Simulation summary

amorphous InGaZnO4, Ga atom (bonded to 5 O; 3.87 Å from the defect) at an O vacancy (charge 0; the missing O was bonded to 1 In, 1 Ga and 1 Zn; nearest metals In at 1.6 Å, Ga at 1.7 Å, Zn at 2.2 Å, Zn at 3.0 Å and Ga at 3.6 Å)
functional: r2SCAN
remark: such values missed their lab check; a learned potential made the glass
quadrupole coupling C_Q of ⁷¹Ga: -15.7 MHz
field-gradient asymmetry η: 0.31